## SrThRu$_8$P$_{24}$ in Pm$\bar{3}$, No. 200
HSE06 results
calculated band gap: 0.1 eV

## CuAl$_6$Ge$_2$ in P$\bar{6}$2m, No. 189
r2SCAN results
E$_{form}$: 0.1 eV per atom